First-principles data

Q: What does PBEsol+D3 give for an isolated sheet of ordered AsOCl0.5Br0.5?
A: The ionization potential (IP) is 6.85 eV.

Task: estimate the PBE+U result for Ir2CoPtO6 [P2/m].
Answer: cell volume per atom 11.5 A^3/atom

Q: What does CHGNet 0.3.0+D3(BJ) (machine-learned potential) give for ordered In0.5Al0.5N [P3m1] (+0.8% (0001) biaxial strain) (remark: without LO-TO splitting)?
A: The maximum zone-center phonon frequency (no LO-TO splitting) is 679 cm^-1.

Q: What does PBEsol give for TeTiO4 [Cmmm]?
A: The formation energy is -1.99 eV atom⁻¹.